Computed values

PBEsol run on Zr2Ca3O7 (I4/mmm, tetragonal) finished: effective mass of electrons = 0.53 m0
PBE run on Sn3Hf3N8 (R-3m, rhombohedral) (remark: doubtful: the gap is so narrow that the bands may be inverted) finished: effective mass of electrons = 0.14 m0
AM05 run on ordered CdS0.75Te0.25 (Cm, monoclinic) finished: effective mass of electrons = 0.10 m0
LDA run on Sn3ZnO4 (P4mm) finished: effective mass of electrons = 0.45 m0
rVV10 run on AlN (P6_3/mmc, hexagonal) finished: effective mass of electrons = 0.30 m0
GLLB-SC run on HgZn3S2Se2 (Amm2), +2% biaxial strain in the (010) plane finished: effective mass of electrons = 0.11 m0
PBEsol run on InCsP2S6 (Imm2, orthorhombic) finished: effective mass of electrons = 0.75 m0
SCAN run on Al3In2Sc3N8 (Cm, monoclinic), +2.25% (010) biaxial strain finished: effective mass of electrons = 1.34 m0
revPBE run on Ta2O5 (Pmmn, orthorhombic), [001] axis strained uniaxially by +1.5% finished: effective mass of electrons = 0.47 m0
PBEsol run on ZnCd2SeTe2 (P3m1, trigonal), -0.75% (0001) biaxial strain finished: effective mass of electrons = 0.05 m0
PBEsol run on Cd5ZnTe6 (P31m, trigonal) finished: effective mass of electrons = 0.06 m0
PBEsol+D3(BJ) run on ordered Al0.75In0.25N (Pm-3m, cubic), at p = 9 GPa finished: effective mass of electrons = 0.36 m0
r²SCAN run on ordered Cd0.5Zn0.5S (P3m1, trigonal), +1.2% (10-10) biaxial strain finished: effective mass of electrons = 0.18 m0
LDA run on h-BN (P6_3/mmc, hexagonal) finished: effective mass of electrons = 0.53 m0
LDA run on CdZnSn2O6 (R3), -2.4% biaxial strain in the (0001) plane, other dimensions held finished: effective mass of electrons = 0.18 m0
PBE run on ordered GeS0.5Te0.5 (Cm, monoclinic), -1% (001) biaxial strain (remark: doubtful) finished: effective mass of electrons = 0.20 m0